Within r2SCAN, MgZrCu (space group I4mm, tetragonal) is found to have an on-site magnetic moment m_Zr of 0.42 μB and an on-site magnetic moment m_Cu of 0.05 μB.
Within r2SCAN, ZrTi2 (space group Cmcm) is found to have a ⟨V_Bader⟩(Zr) of 23.0 Å3 and a ⟨V_Bader⟩(Ti) of 17.6 Å3.